SevenNet-0 (machine-learned potential) gives MgHg3Zn4S8 (#6) (under uniaxial strain of +1.5% in the [100] direction) an energy relative to the unstrained cell of 0.890 meV/atom and a uniaxial stress, positive in tension of 0.830 GPa. PET-OMat-S (machine-learned potential) gives In3GaO6 (#146) (biaxially strained by -3% in the (0001) plane) an energy relative to the unstrained cell of 22.81 meV/atom and a mean in-plane stress, positive in tension of -9.960 GPa. PET-MAD-S 1.6 (machine-learned potential) gives Nb5N6 (#193) (biaxially strained by -1% in the (11-20) plane) an energy relative to the unstrained cell of 3.673 meV/atom and a mean in-plane stress, positive in tension of -5.336 GPa. MACE-MPA-0+D3(BJ) (machine-learned potential) predicts that Ga2TeSe (#160) (biaxially strained by -0.5% in the (0001) plane) has an energy relative to the unstrained cell of 0.352 meV/atom and a mean in-plane stress, positive in tension of -0.424 GPa. DFT-PBEsol predicts that AgCu4NiSn2 (#38) (biaxially strained by +1% in the (100) plane) (remark: doubtful) has an energy relative to the unstrained cell of 1.287 meV/atom. PET-OMat-S (machine-learned potential) gives GeSi11 (#115) (biaxially strained by +2.4% in the (001) plane) an energy relative to the unstrained cell of 11.52 meV/atom and a mean in-plane stress, positive in tension of 3.567 GPa. optB88-vdW gives Li2W2O7 (#2) (biaxially strained by +1% in the (001) plane) an energy relative to the unstrained cell of 0.825 meV/atom and a mean in-plane stress, positive in tension of 1.141 GPa. PET-OMAD-S (machine-learned potential) gives CoB (#62) (under uniaxial strain of -1% in the [100] direction) an energy relative to the unstrained cell of 0.718 meV/atom and a uniaxial stress, positive in tension of -3.109 GPa. PET-OMat-S (machine-learned potential) gives K2PO3F (Pnma) (+2.4% uniaxial strain along [100], other dimensions held) an energy relative to the unstrained cell of 0.957 meV/atom and a uniaxial stress, positive in tension of 0.707 GPa. DFT-PBEsol predicts that rutile NiF2 (#136) (biaxially strained by +2% in the (001) plane) (remark: doubtful) has an energy relative to the unstrained cell of 2.821 meV/atom and a mean in-plane stress, positive in tension of 2.340 GPa. DFT (LDA) gives RbGaO2 (#227) (biaxially strained by -2% in the (001) plane) an energy relative to the unstrained cell of 1.666 meV/atom and a mean in-plane stress, positive in tension of -0.750 GPa. SevenNet-l3i5 (machine-learned potential) predicts that CdSnO3 (#12) (biaxially strained by -1% in the (010) plane) has an energy relative to the unstrained cell of 1.665 meV/atom and a mean in-plane stress, positive in tension of -1.847 GPa. DFT-PBEsol gives Ta4Ru2C3N3 (#189) (biaxially strained by -1.5% in the (10-10) plane) an energy relative to the unstrained cell of 10.84 meV/atom and a mean in-plane stress, positive in tension of -11.12 GPa. MACE-MPA-0 (machine-learned potential) predicts that Si3Ge3N8 (#6) (-2.25% (001) biaxial strain, out-of-plane dimension fixed) has an energy relative to the unstrained cell of 19.10 meV/atom and a mean in-plane stress, positive in tension of -12.38 GPa. MACE-MPA-0 (machine-learned potential) predicts that FeNiB2 (#38) (under uniaxial strain of +1% in the [010] direction) has an energy relative to the unstrained cell of 0.531 meV/atom and a uniaxial stress, positive in tension of 2.136 GPa. rigid-ion Morse (force field) gives scheelite-type ZrSiO4 (biaxially strained by -2% in the (100) plane) an energy relative to the unstrained cell of 12.99 meV/atom and a mean in-plane stress, positive in tension of -10.91 GPa. Stillinger-Weber (force field) gives HgTe (F-43m) (+1.6% uniaxial strain along [001]) an energy relative to the unstrained cell of 0.803 meV/atom and a uniaxial stress, positive in tension of 0.482 GPa. PET-OMAD-S (machine-learned potential) predicts that PtCuSn2 (#164) (biaxially strained by +1.6% in the (0001) plane) has an energy relative to the unstrained cell of 5.125 meV/atom and a mean in-plane stress, positive in tension of 2.554 GPa. MACE-MPA-0 (machine-learned potential) gives GaAl7 (#65) (under uniaxial strain of -2% in the [010] direction) an energy relative to the unstrained cell of 1.474 meV/atom and a uniaxial stress, positive in tension of -1.457 GPa. PET-MAD-S 1.6 (machine-learned potential) gives WMoN2 (#156) (biaxially strained by +1.2% in the (0001) plane) an energy relative to the unstrained cell of 2.249 meV/atom and a mean in-plane stress, positive in tension of 2.715 GPa. SevenNet-l3i5 (machine-learned potential) gives WP (#187) (under uniaxial strain of -1% in the [11-20] direction) an energy relative to the unstrained cell of 0.673 meV/atom and a uniaxial stress, positive in tension of -1.482 GPa. MACE-MPA-0 (machine-learned potential) predicts that rock-salt CdTe (Fm-3m) (-1.5% biaxial strain in the (001) plane) has an energy relative to the unstrained cell of 3.533 meV/atom and a mean in-plane stress, positive in tension of -1.355 GPa. DFT-r2SCAN gives Ba3Sn2 (#96) (under uniaxial strain of +0.5% in the [001] direction) an energy relative to the unstrained cell of 0.095 meV/atom and a uniaxial stress, positive in tension of 0.219 GPa. rVV10 gives Co2Au3In3 (#156) (under uniaxial strain of +1.5% in the [0001] direction) (remark: doubtful) an energy relative to the unstrained cell of 0.287 meV/atom.